Compound	Space group	System	Method	Elastic strain energy per atom under a compressive strain of 12% [meV/atom]	Elastic strain energy per atom under a compressive strain of 14% [meV/atom]	Elastic strain energy per atom under a compressive strain of 16% [meV/atom]	Elastic strain energy per atom under a compressive strain of 18% [meV/atom]	Elastic strain energy per atom under a compressive strain of 20% [meV/atom]
GaSb	F-43m, No. 216	under uniaxial compression along [100], all other stress components relaxed	r²SCAN	74.1	97.2	121.7	147.1	172.8